Relaxed structures from a DFT study of the reaction Si2H6* → 2 SiH3* on Ni-terminated δ-Ni2Si(100) (axes b < a < c) precovered with 5.7 Cl per nm²

They can include metastable forms and reference structures, such as a clean host or a free molecule. Learned potentials proposed many of the starting structures, and made any amorphous part.

A slab (Cl6Ni48Si24), relaxed in rev-vdW-DF2 with the first 32 atoms held:
78
Lattice="10.2355 0 0 -0.551 10.2207 0 0 0 22.5" pbc="T T F"
Ni 0.311 1.679 6
Ni 7.85 4.234 6
Ni 5.154 6.789 6
Ni 2.457 9.344 6
Ni 4.737 0.949 6.646
Ni 2.041 3.504 6.646
Ni 9.58 6.059 6.646
Ni 6.883 8.614 6.646
Si 9.008 0.055 6.872
Si 6.311 2.61 6.872
Si 3.615 5.165 6.872
Si 0.918 7.72 6.872
Si 2.542 1.332 7.232
Si -0.155 3.887 7.232
Si 7.384 6.443 7.232
Si 4.687 8.998 7.232
Ni 8.507 2.226 7.459
Ni 5.81 4.782 7.459
Ni 3.114 7.337 7.459
Ni 0.417 9.892 7.459
Ni 6.777 0.401 8.104
Ni 4.081 2.956 8.104
Ni 1.384 5.511 8.104
Ni 8.923 8.067 8.104
Ni 0.762 2.154 8.508
Ni 8.3 4.709 8.508
Ni 5.604 7.264 8.508
Ni 2.907 9.819 8.508
Ni 9.268 0.329 9.154
Ni 6.571 2.884 9.154
Ni 3.874 5.439 9.154
Ni 1.178 7.994 9.154
Si 4.995 1.207 9.296
Si 2.291 3.769 9.284
Si 9.824 6.331 9.296
Si 7.131 8.877 9.311
Si 8.745 2.476 9.771
Si 6.048 5.033 9.768
Si 3.352 7.588 9.767
Si 0.653 10.143 9.771
Ni 2.786 1.59 9.888
Ni 0.09 4.145 9.888
Ni 7.619 6.687 9.915
Ni 4.919 9.246 9.915
Ni 7.202 0.797 10.533
Ni 9.296 8.512 10.532
Ni 4.538 3.392 10.58
Ni 1.794 5.992 10.579
Ni 0.387 1.759 11.059
Ni 7.846 4.29 11.081
Ni 5.15 6.785 11.08
Ni 2.513 9.343 11.08
Ni 4.691 0.94 11.526
Ni 2.042 3.505 11.52
Ni 9.573 6.013 11.525
Ni 6.831 8.56 11.539
Si 3.577 5.126 11.915
Si 6.275 2.547 12.011
Si 0.856 7.68 12.012
Si 8.381 10.195 12.149
Si 2.509 1.309 12.242
Ni 8.488 2.181 12.155
Si -0.177 3.853 12.242
Ni 0.373 9.87 12.156
Si 7.336 6.382 12.263
Si 4.629 8.947 12.263
Ni 5.763 4.739 12.446
Ni 3.074 7.287 12.446
Ni 6.75 0.406 12.89
Ni 8.93 8.04 12.889
Ni 4.081 2.969 13.038
Ni 1.396 5.512 13.037
Cl 2.808 1.628 14.419
Cl 0.126 4.168 14.419
Cl 7.841 6.889 14.445
Cl 5.11 9.477 14.445
Cl 5.265 4.203 14.57
Cl 2.565 6.761 14.569
